Calculated properties

An In atom (neighbours O at 2.03, 2.16, 2.21 and 2.24 Å; nearest metal In at 3.03 Å; 2.46 Å from the defect) at an O vacancy (charge +1; the missing O was bonded to 2 In and 2 Zn; nearest metals In at 2.2 Å, Zn at 2.4 Å, In at 2.5 Å, Zn at 2.6 Å and Ga at 3.7 Å) in InGaZnO₄ (amorphous, low density, 5.24 g/cm³) was studied in HSE06 on r2SCAN geometries (remark: a learned potential made the glass; this form is never the stable one in HSE06), where its s contribution to the local spin moment in the PAW sphere equals 0.066 electrons, its p component of the local spin magnetization in the PAW sphere equals 0.035 electrons and its n_d↑ − n_d↓ in the atom's PAW sphere equals 0.008 electrons.